{"formula": "(2×2)-O/Ru(0001) (0.25 ML, hcp hollow)", "case": "Mo atom (bonded to 4 N, and to O and Ru of the surface) of intact adsorbed Mo(NMe2)4, coverage 0.99 per nm²", "xc": "PBEsol ΔSCF on r2SCAN+rVV10 geometries", "remark": "its lab check passed, but had no case like this; partly dissociated, with a bond stretched by over 18%; its calibration, in a metal, may not carry over; less sure for a transition metal in a compound", "binding energy E_b of the molybdenum 3d5/2 level with respect to the Fermi energy after calibration to one experimental line [eV]": 228.88}
{"formula": "sellaite (MgF2)", "case": "Hf(Mg) defect", "xc": "r2SCAN", "Bader charge on Hf for defect charge state q = +2 [e]": 2.94, "Bader charge on Hf for defect charge state q = +1 [e]": 2.35, "Bader charge on Hf for defect charge state q = 0 [e]": 1.78, "Bader charge on Hf for defect charge state q = -1 [e]": 1.05}
{"formula": "beta-NiAl", "xc": "PBEsol", "remark": "not checked against measurements", "ρ₀λ figure of merit in the constant-mean-free-path approximation [×10⁻¹⁶ Ω m²]": 7.25}
{"formula": "amorphous multicomponent oxide with In, Ga and Zn cations in a mole ratio of 1:1:2", "case": "In atom (bonded to 5 O; 3.45 Å from the defect) at interstitial H (charge -1; as H on metal; nearest metals Ga at 1.6 Å, Zn at 1.9 Å, Zn at 2.3 Å, In at 3.0 Å and Zn at 3.2 Å)", "xc": "HSE06 on r2SCAN geometries", "remark": "such values missed their lab check, which had only other elements; a learned potential made the glass; usually not the lowest form at this charge; includes a lasting rearrangement of the glass", "indium-115 quadrupolar coupling C_Q [MHz]": 210}
{"formula": "interstitial F in amorphous In-Ga-Zn oxide (In:Ga:Zn = 3:1:2)", "case": "at a site where it rests at charge -1 as a fluoride ion, with F bonded to In at 2.07 Å, In at 2.11 Å, Fermi level at the conduction band minimum, against ½F2", "xc": "DD-PBE0", "remark": "a learned potential made the glass; not checked against measurements; one site in one model", "formation energy at charge -1 [eV]": -3.56}
{"formula": "the reaction Al(CH3)(Cp)* → Al(Cp)* + CH3* on Al-terminated θ-CuAl2(001)", "xc": "harmonic transition-state theory on rev-vdW-DF2", "remark": "this method missed its lab check on barriers; a bond is so stretched that an adsorbate may be little more than its pieces; the barrier may be far too high, as the path may not begin at the reactant's lowest pose; the path may not begin at the reactant's pose", "log10 k_fwd (s⁻¹) at 200 °C": 8.3, "log10 k_fwd (s⁻¹) at 300 °C": 9.3, "log10 k_fwd (s⁻¹) at 400 °C": 10.0}
{"formula": "Lu3Cu4Si4", "sg": "Immm, no. 71", "case": "r2SCAN structure, axes a < b < c", "xc": "HSE06 + Boltzmann transport with a constant mean free path", "remark": "not checked against measurements", "transverse orbital magnetoresistance Δρ/ρ at Bλ = 100 T nm (averaged over three axes) [%]": 1.4, "transverse orbital magnetoresistance Δρ/ρ at Bλ = 1000 T nm (averaged over three axes) [%]": 35, "orbital Δρ_∥/ρ_0 averaged over three axes at Bℓ = 100 T·nm [%]": 0.44, "orbital Δρ_∥/ρ_0 averaged over three axes at Bℓ = 1000 T·nm [%]": 7.2}
{"formula": "CH3Cl adsorbed on Si-terminated TaSi2(10-12)", "xc": "r2SCAN+rVV10//rev-vdW-DF2", "remark": "the same calculation in rev-vdW-DF2 missed its lab check", "adsorption energy E_ads (negative = bound) [eV]": -0.40, "ΔE_f (vs. CH4(g), HCl(g), H2(g)) [eV]": 0.54}
{"formula": "gas-phase reaction GeCl3(NMe2) → GeHCl3 + MeN=CH2", "xc": "ωB97M(2)//PBE0-D3(BJ)", "remark": "not checked against measurements", "one-step enthalpic barrier at 298 K [kJ/mol]": 313.8}
{"formula": "homonuclear pair of neutral zirconium atoms in isolation", "case": "lowest electronic state found, the interaction energy over the bare nuclei's repulsion", "xc": "scalar-relativistic r2SCAN", "remark": "not checked against measurements; the basis may hold a barely bound electron too tightly", "interatomic screening function at 0.35 Å separation": 0.100}
{"formula": "gas-phase abstraction Ru(C6H6)(chd) + NH2 → Ru(cyclo[CH2CHCHCHCHCH])(C6H6) + NH3", "case": "chd: 1,3-cyclohexadiene", "xc": "ωB97X-D3(BJ)", "entropy change from separated reactants to the transition state on the doublet potential energy surface at 298 K and 1 bar [J/(mol K)]": -147.4, "ZPE contribution to ΔH‡ relative to the separated reactants on the doublet surface [kJ/mol]": -2.9}
{"formula": "anatase (TiO2)", "case": "V(Ti) defect, charge 0, spin 1, about C1 symmetry, nucleus: O with 1 O at 1.21 Å and 2 Ti at 2.47 to 2.69 Å, 1.21 Å from the atom with the most spin", "xc": "r2SCAN on HSE06 geometries", "remark": "the state is in doubt; in a test radical the isotropic part was over 25% off the all-electron value", "a_iso(¹⁷O) [MHz]": -53.9, "anisotropic ¹⁷O hyperfine coupling constant b (A∥ = a + 2b) [MHz]": 41.6}
{"formula": "amorphous Ga-Zn oxide (Ga:Zn = 1:1)", "case": "O atom (bonded to 1 Ga and 3 Zn; 2.95 Å from the defect) at interstitial H (charge -1; as H on metal; nearest metals Zn at 1.6 Å, Zn at 1.9 Å, Ga at 2.2 Å, Ga at 3.0 Å and Ga at 3.1 Å)", "xc": "r2SCAN", "remark": "such values missed their lab check; a learned potential made the glass; usually not the lowest form at this charge", "nuclear quadrupole coupling constant C_Q of ¹⁷O [MHz]": -3.69, "quadrupolar asymmetry parameter η_Q": 0.72}
{"formula": "corundum-type Ga2O3", "case": "Nb(Ga) defect", "xc": "HSE06", "remark": "less sure for a partly filled d or f shell; the host's gap may be too narrow", "(2+/+) defect level above the top of the valence band [eV]": 3.76, "(2+/+) defect level below the bottom of the conduction band [eV]": 0.88, "(+/0) defect level above the top of the valence band [eV]": 4.61, "(+/0) defect level below the bottom of the conduction band [eV]": 0.03}
{"formula": "polar o-HfO2 co-doped on the cation sublattice with Al (3.12%) and Ta (3.12%)", "case": "stress-free, one quasi-random Hf30AlTaO64 cell, single domain, axis 1 the long one and 3 along the polarization as counted from fluorite", "xc": "r2SCAN+rVV10", "remark": "not checked against measurements", "elastic constant C44 [GPa]": 95, "elastic constant C55 [GPa]": 94, "elastic constant C66 [GPa]": 133}
{"formula": "gas-phase dissociative ionization e⁻ + Hf(NMe2)(OH) → Hf(OH)⁺ + NMe2 + 2 e⁻", "xc": "B2GP-PLYP-D3(BJ)//ωB97X-D3(BJ)", "remark": "not checked against measurements", "thermodynamic energy threshold E_thr at 0 K [eV]": 10.48}
{"formula": "gaseous AlMe(AsH3)", "case": "name: (arsine)(methyl)aluminium", "xc": "ωB97X-D3(BJ)", "zero-point energy correction [eV]": 1.577}
{"formula": "4H-SiC(11-20) slab with H atoms on the remaining surface sites", "case": "gain peak (mostly the Si-H stretch of SiH bonded to three C; the higher in wavenumber of 2 such) in the infrared difference spectrum (after less before, reacting groups only, field normal to the surface, 20 cm-1 line width) of the step SiH4(g) → SiH3* + H* (at two bonded surface atoms (bare Si and bare C)), 1.1 nm² cell", "xc": "r2SCAN+rVV10", "remark": "not checked against measurements; the product may have lower forms", "increase in I_IR per cell, reported as one line of the same peak amplitude [km/mol]": 12}
{"formula": "freestanding (011)-oriented ZrO2 thin film 8 cation layers thick, cut from the ferroelectric orthorhombic Pca2_1 phase", "case": "polar axis c, with 2 × (OH⁻ added on the positive face and H⁺ added on the negative face) per 38 Å² cell", "xc": "one-shot HSE06 on r2SCAN+rVV10 orbitals and geometries", "remark": "not checked against measurements; includes the effect of the field from its faces' net charge; rough, as the bare film leaves this phase", "formation energy per pair of surface charges from the clean film and H2O (negative when energetically favoured) [eV]": -0.409}
{"formula": "amorphous multicomponent oxide with In, Ga and Zn cations in a mole ratio of 4:2:3", "case": "Zn atom (bonded to 5 O; 2.59 Å from the defect) at an O vacancy holding one H (charge -1; as H on metal; the missing O was bonded to 3 In and 1 Zn; nearest metals In at 1.9 Å, In at 2.2 Å, In at 2.2 Å, In at 2.4 Å and Zn at 2.9 Å)", "xc": "HSE06 on r2SCAN geometries", "remark": "such values missed their lab check; a learned potential made the glass; it may ionize in a larger cell; metals trap two of the electrons, and in HSE06 such forms are almost never as stable as charge +1", "⁶⁷Zn NMR quadrupolar coupling parameter C_Q [MHz]": 14.2}
{"formula": "180° ferroelectric domain wall lying in the (10-10) plane of wurtzite CuBr", "case": "the zigzag inversion boundary IDB*, at -3% biaxial strain across the polar axis", "xc": "r2SCAN+rVV10", "remark": "not checked against measurements", "difference in polarization between the domains on either side of the wall [μC cm⁻²]": 69.3}
{"formula": "amorphous multicomponent oxide with In, Ga and Zn cations in a mole ratio of 4:1:1", "case": "H atom (neighbours In at 1.80 Å (which has 4 O), In at 2.36 Å (5 O); nearest O at 2.52 and 2.80 Å) at an O vacancy holding one H (charge +1; as H on metal; the missing O was bonded to 2 In, 1 Ga and 1 Zn; nearest metals In at 2.1 Å, Ga at 2.1 Å, In at 2.2 Å, Zn at 2.4 Å and Zn at 3.4 Å)", "xc": "HSE06 on r2SCAN geometries", "remark": "such values missed their lab check, which had only other elements; a learned potential made the glass", "²H C_Q [MHz]": 0.050, "quadrupolar asymmetry parameter η_Q": 0.12}
{"formula": "amorphous SiO2 with 4.1 OH per nm²", "case": "band of the O-H stretch of weakly hydrogen-bonded OH bonded to Si (the lower in wavenumber of 2 such; one mode per cell) at the reacting site before the step O-H* + O-MoCl4* → (O)2MoCl3* + HCl (earlier: MoCl5 binds at O-H and loses Cl as HCl), 1.5 nm² cell", "xc": "PBEsol", "remark": "such values missed their lab check in r2SCAN+rVV10; one small patch, and a learned potential made the glass", "vibrational frequency in the harmonic approximation [1/cm]": 3339}
{"formula": "gas-phase dissociative electron attachment e⁻ + AlMe2(SiMe3) → AlMe(SiMe3)⁻ + CH3", "xc": "B2GP-PLYP-D3(BJ)//ωB97X-D3(BJ)", "remark": "not checked against measurements", "thermodynamic energy threshold E_thr at 0 K [eV]": 2.35}
{"formula": "amorphous multicomponent oxide with In, Ga and Zn cations in a mole ratio of 1:3:6", "case": "O atom (bonded to 1 In and 3 Zn; 2.71 Å from the defect) at an O vacancy holding one H (charge +1; as H on metal; the missing O was bonded to 1 Ga and 3 Zn; nearest metals Zn at 1.7 Å, Zn at 1.9 Å, Zn at 2.2 Å, Ga at 2.9 Å and Zn at 2.9 Å)", "xc": "HSE06 on r2SCAN geometries", "remark": "such values missed their lab check; a learned potential made the glass", "nuclear quadrupole coupling constant C_Q of ¹⁷O [MHz]": 1.55}
{"formula": "zinc-blende AlAs", "sg": "F-43m", "case": "B on Al's site, neutral, 1e20 defects/cm³", "xc": "HSE06 (partly with r2SCAN force constants) + T-matrix and Boltzmann transport", "remark": "the same calculation in r2SCAN missed its lab check", "average inverse relaxation time for phonon-defect scattering at 0.5 THz (mass term only) [ns⁻¹]": 0.00073, "average inverse relaxation time for phonon-defect scattering at 1 THz (mass term only) [ns⁻¹]": 0.013, "average inverse relaxation time for phonon-defect scattering at 1.5 THz (mass term only) [ns⁻¹]": 0.074, "average inverse relaxation time for phonon-defect scattering at 2 THz (mass term only) [ns⁻¹]": 0.31, "average inverse relaxation time for phonon-defect scattering at 3 THz (mass term only) [ns⁻¹]": 3.2, "average inverse relaxation time for phonon-defect scattering at 4 THz (mass term only) [ns⁻¹]": 4.6}
{"formula": "fcc Ir(111)–fcc Ir(111) contact with a bcc W(110) interlayer 7 monolayers thick", "case": "listed from the bottom up, matched at 15:14:15 surface cells, strained by up to 1.8%, each crystal's close-packed rows turned from the last one's by 11° then 11°, the two leads twinned", "xc": "RPBE", "remark": "the same calculation in r2SCAN missed its lab check; an idealized interface", "W_ad of the W/upper Ir interface [J m-2]": 4.71}
{"formula": "InGaZnO4 quenched into the amorphous state at 3 K ps⁻¹", "case": "Ga atom (bonded to 4 O; 2.14 Å from the defect) at an O vacancy (charge 0; the missing O was bonded to 1 In, 1 Ga and 1 Zn; nearest metals In at 1.7 Å, Zn at 2.0 Å, Ga at 2.1 Å, Zn at 2.8 Å and Ga at 3.1 Å)", "xc": "HSE06 on r2SCAN geometries", "remark": "such values missed their lab check; a learned potential made the glass; it may ionize in a larger cell", "⁷¹Ga quadrupolar coupling constant C_Q [MHz]": -17.1}
{"formula": "amorphous Al2O3 with a surface OH density of 7.2 nm⁻²", "case": "F atom (bonded to Al of the surface; accepting an H bond from O; one of 2 alike) of reacted ClF3 (split into ClFO (with O from the slab, with no bond to the surface) and 2 × F (on Al)), coverage 0.90 per nm²", "xc": "r2SCAN ΔSCF on r2SCAN+rVV10 geometries", "remark": "not checked against measurements; one small patch, and a learned potential made the glass; the surface is metastable, as it has a lower form; other products may be lower", "chemical shift ΔE_b of the F 1s photoelectron line against its mean position for the different Cl-bonded F atoms in ClF3 vapour [eV]": -4.20, "initial-state part of the F 1s shift (relative to F bonded to Cl in gaseous ClF3, the mean over its unlike such atoms) [eV]": -3.25, "final-state (screening) part of the F 1s shift (relative to F bonded to Cl in gaseous ClF3, the mean over its unlike such atoms) [eV]": -0.95}
{"formula": "wurtzite-type GaN with scandium on 50% of the cation sites, segregated to every second (0001) plane", "case": "stress-free, Ga24Sc24N48 cell, single domain", "xc": "LDA", "remark": "not checked against measurements", "e33 [C/m2]": 1.76, "e31 [C/m2]": -0.43, "e15 [C/m2]": -0.32, "clamped-film piezoelectric coefficient e31,f [C/m2]": -1.57}
{"formula": "gaseous RhF3", "xc": "ωB97M-V//PBE0-D3(BJ)", "E_BS − E_T (broken-symmetry singlet vs triplet) [kJ/mol]": 34.6}
{"formula": "single Ir atom on freestanding graphene with a divacancy whose 4 edge carbons each bind a single H", "case": "where it lands", "xc": "r2SCAN+rVV10", "remark": "the spin state depends on the k-mesh", "Hirshfeld atomic spin moment, Ir [μB]": 0.00, "net spin moment [μB]": 0}